Simulation summary

rutile cell of 8 TiO₂ formula units in which zirconium replaces 5 of the titanium atoms, one quasi-random cell, stress-free, space group Imm2, the ideal rutile cell's axes a ≤ b / LDA (remark: the same calculation in r2SCAN+rVV10 missed its lab check; the cell is polar, so this may be a frozen ferroelectric's response; undoped rutile TiO2 comes out much too soft) / soft-mode frequency along a 175 cm-1 / soft-mode frequency along b 175 cm-1 / soft-mode frequency along c 183 cm-1 / soft-mode share of the ionic permittivity along a 0.41 / soft-mode share of the ionic permittivity along b 0.41 / soft-mode share of the ionic permittivity along c 0.18
Si(001)-(2×1):H with non-rebonded SB steps, reaction SiH4(g) + H* → SiH3* + H2(g) (exchange with a surface group; the molecule's Si atom gives one of its own H atoms to the leaving group, and takes the surface's) at a surface Si atom at a step's edge, 4.73 nm² cell / transition-state theory on ωB97M-V//r2SCAN+rVV10 with a CCSD(T) cluster correction (remark: not checked against measurements; a lower path may exist) / log10 of the rate of crossing the barrier in s⁻¹ (from the gas at 1 Torr, per free site, 400 °C) -11.8 / log10 of the rate of crossing the barrier in s⁻¹ (from the gas at 1 Torr, per free site, 600 °C) -7.7 / log10 of the rate of crossing the barrier in s⁻¹ (from the gas at 1 Torr, per free site, 800 °C) -5.1 / log10 of the rate of crossing the barrier in s⁻¹ (from the gas at 1 Torr, per free site, 1000 °C) -3.3 / log10 of the rate constant of crossing the barrier in s⁻¹ (from the adsorbed state, 400 °C) -4.9
polar orthorhombic Hf₀.₅Zr₀.₅O₂ (space group 29) with cation-site Sc at 12.5% and compensating O vacancies on 3.12% of the O sublattice, (111) film at -2% biaxial strain, one quasi-random Hf14Zr14Sc4O62 cell / r2SCAN+rVV10 (remark: the polar phase is strongly distorted) / effective coordination number of Sc 6.3 / mean bond length of Sc 2.132 Å / effective coordination number of Hf 6.6 / mean bond length of Hf 2.114 Å / effective coordination number of Zr 6.6 / mean bond length of Zr 2.137 Å
fluorine at the coincidence-lattice interface of molybdenum (110) with the tantalum-terminated (0001) face of WC-type TaN, most stable site, one solute atom per 1.05 nm², matched at 15:14 surface cells, rotated by 0.4°, TaN strained by 1.4% and -0.7% / r²SCAN (remark: an idealized interface, with no sites tried inside the TaN) / shortest F-Ta distance from the solute 2.02 Å / shortest F-Mo distance from the solute 2.26 Å / shortest F-N distance from the solute 2.58 Å / Bader charge of the F solute -0.83 e / Voronoi volume of the F solute 11.0 Å³
gas-phase dissociative ionization e⁻ + AlMe(Me-amd) → Al(Me-amd)⁺ + CH3 + 2 e⁻, Me-amd: N,N'-dimethylacetamidinato / PBE0-D3(BJ)//ωB97X-D3(BJ) (remark: not checked against measurements) / thermochemical threshold energy at 0 K 8.58 eV
an isolated pair of neutral Cu and Rh atoms, lowest electronic state found, spin-unrestricted / scalar-relativistic Hartree-Fock (remark: unlike r2SCAN's) / net number of unpaired spins (0.9 Å apart) 2 / net number of unpaired spins (1 Å apart) 2 / net number of unpaired spins (1.5 Å apart) 2 / net number of unpaired spins (1.6 Å apart) 2
clean RuAl(110), C atom (in C2H7NSi; bonded to 3 H and N; one of 2 alike) of reacted SiH3(NMe2) (split into C2H7NSi (on Al and Ru) and 2 × H (on Ru)), coverage 1.00 per nm² / r2SCAN ΔSCF on r2SCAN+rVV10 geometries (remark: its lab check passed, but had no case like this; other products may be lower) / core-level C 1s binding energy (from the Fermi level, calibrated to one measured line) 285.31 eV
gaseous Zn(vinyl)2⁻, doublet, anion of: divinylzinc / ωB97X-D3(BJ) (remark: the ion is at best metastable) / Hirshfeld charge on the Zn atom 0.01 e / least positive Hirshfeld charge on one vinyl ligand -0.52 e / most positive Hirshfeld charge on one vinyl ligand -0.49 e / Hirshfeld spin population on the Zn atom 0.69 / lowest Hirshfeld spin population on one vinyl ligand 0.14 / highest Hirshfeld spin population on one vinyl ligand 0.17
Y,Ta-codoped polar orthorhombic Hf₀.₅Zr₀.₅O₂ (Pca2₁) with 6.25% Y and 6.25% Ta on the cation sites, (001) film at -2% biaxial strain, one quasi-random Hf14Zr14Y2Ta2O64 cell, single domain, axis 1 the long one and 3 along the polarization as counted from fluorite / r²SCAN (remark: not checked against measurements) / elastic constant C11 441 GPa / elastic constant C22 408 GPa / elastic constant C33 417 GPa / elastic constant C23 150 GPa / elastic constant C13 137 GPa / elastic constant C12 192 GPa
Ag [Fm-3m], diffusion of interstitial H / RPBE on rescaled r2SCAN geometries (remark: the same calculation in r2SCAN missed its lab check on activation energies) / migration barrier for diffusion in three dimensions (without zero-point energy) 0.13 eV / migration barrier for diffusion in three dimensions (with zero-point energy from r2SCAN) 0.19 eV
3C-SiC, Sb-for-Si substitution (SbSi), with the pure elements as reservoirs / HSE (remark: not checked against measurements) / formation energy with Fermi level in mid gap 3.08 eV / most stable charge with Fermi level in mid gap 1 e / formation energy with Fermi level at valence band top (charge +1) 1.96 eV
an O vacancy near the interface of amorphous Al2O3 on amorphous In3GaZn2O8, 0.4 Å into the amorphous Al2O3 from interface 1, total charge +1, reaction: H in the O vacancy → the vacancy + H on a nearby anion / r2SCAN + transition-state theory with a kT/h prefactor (remark: one path at one site in one model; not checked against measurements) / log10 of the zero-point-corrected forward rate per second (at 125 °C) -12.8 / log10 of the zero-point-corrected forward rate per second (at 400 °C) -2.1 / log10 of the zero-point-corrected reverse rate per second (at 125 °C) 3.6 / log10 of the zero-point-corrected reverse rate per second (at 400 °C) 7.7